Within HSEsol, orthorhombic CuGaS₂ (Ama2) (remark: doubtful: it includes the strain energy of another functional's geometry) is found to have an energy relative to the I-42d order of 56.26 meV/atom.